At the hybrid DFT (HSE06) level, N on O's site next to a vacancy of O in hexagonal La2O3 (space group P-3m1) (charge 0, spin 1/2, on the O site with 6 La at a mean 2.73 Å and the O site with 4 La at a mean 2.39 Å, about Cs symmetry, nucleus: La with 6 O at 2.30 to 2.73 Å, with the most spin) (remark: the isotropic part lacks core polarization) shows a principal ¹³⁹La hyperfine value (smallest in size) of 116 MHz, a principal ¹³⁹La hyperfine value (middle in size) of 117 MHz and a principal ¹³⁹La hyperfine value (largest in size) of 187 MHz. At the hybrid DFT (HSE06) level, La on Al's site next to a vacancy of O in alpha-Al2O3 (space group R-3c) (charge +1, spin 1/2, about C1 symmetry, nucleus: La with 10 O at 2.15 to 3.00 Å, part of the defect, 2.99 Å from the atom with the most spin) (remark: the isotropic part lacks core polarization) shows a principal ¹³⁹La hyperfine value (smallest in size) of 470 MHz, a principal ¹³⁹La hyperfine value (middle in size) of 473 MHz and a principal ¹³⁹La hyperfine value (largest in size) of 699 MHz.